rev-vdW-DF2//r²SCAN+rVV10 gives the etch step (*Si)SiCl3 → *SiCl + SiCl2(g) (SiCl2 leaving; once the site has reacted with 2 HCl) on Si(111) with every top Si atom bearing a single Cl (1.15 nm² cell) (remark: r2SCAN+rVV10 missed its lab check on barriers; includes the strain of a crowded layer) an Ea of 0.28 eV.
PBE0-D3(BJ)//ωB97X-D3(BJ) gives the gas-phase dissociative ionization e⁻ + Nb(NtBu)(OH)3 → Nb(NtBu)(OH)2 + OH⁺ + 2 e⁻ (remark: not checked against measurements) a thermochemical threshold at 0 K of 17.90 eV.
transition-state theory on r²SCAN+rVV10 predicts that the reaction O-H* + HfCp2Me2 → O-Hf(C5H5)Me2* + CpH (HfCp2Me2 = bis(cyclopentadienyl)dimethylhafnium) at a full inhibitor layer of bis(dimethylamino)dimethylsilane (bound by SiMe2(NMe2)2 + H* → SiC4H12N* + C2H7N; 1.7 per nm²) on amorphous HfO₂ surface with an OH density of 6.7 nm⁻² (1.19 nm² cell, gas at 10 Pa) (remark: not checked against measurements; an upper limit; from a constrained structure, not a true saddle; includes a rearrangement of the surface; one patch of a glass that a learned potential made; the true top may be higher; with estimated vibrations) has a log10 of the frequency factor for reaction of the adsorbed molecule in s⁻¹ at 250 °C of 11.3 and a log10 of the first-order rate constant for reaction of the adsorbed species, in s⁻¹, at 250 °C of -12.3.
r²SCAN gives TiN (Fm-3m) (under a constant hydrostatic tension of 2 GPa, in tension along [111], other stresses relaxed, stress and strain counted from the hydrostatic state) (remark: past the first instability in r2SCAN) an effective elastic modulus of the slowest sound wave at tensile strain ε = 15% of 53.6 GPa, an effective elastic modulus of the slowest sound wave at tensile strain ε = 22.5% of -31.6 GPa and an effective elastic modulus of the slowest sound wave at tensile strain ε = 35% of -134.2 GPa.